Calculated properties

We ran DFT-HSE06 on MoMg₃O₆ [R3] and found that its calculated E_gap is 3.85 eV.
We ran DFT-r2SCAN on BaLaS2 [R-3m] and found that its ΔHf is -2.40 eV/atom.
When ReZnO₃F₃ [Pmn2₁] is calculated with r2SCAN+rVV10, the average volume per atom is 14.4 Å³ per atom.
When PbSrTe₂ [P4/mmm] is calculated with r2SCAN+rVV10, the calculated density is 6.40 g/cc, the energy relative to the most stable decomposition products is 8 meV atom⁻¹ and the atomisation energy per atom is 3.77 eV/atom.
When PtBa₂ [P3̄m1] is calculated with r2SCAN+rVV10, the bulk modulus K is 16 GPa.
When Hf₃SeS [I4mm] is calculated with r2SCAN+rVV10, the average volume per atom is 19.8 Å³ per atom.
We ran DFT-r2SCAN on Sn₂NaI₄Br [Cmcm] and found that its calculated density is 4.08 g/cc, its energy relative to the most stable decomposition products is 67 meV atom⁻¹ and its atomisation energy per atom is 2.53 eV/atom.
When Mn₂Te₃O₉ [P2₁2₁2₁] is calculated with DFT-r2SCAN, the OER overpotential is 1.08 V, the free energy change from *OH to *O is 1.05 eV, the free energy of adsorption ΔG_ads of OH is 0.91 eV and the absolute deviation of ΔG_O − ΔG_OH from 1.6 eV is 0.55 eV.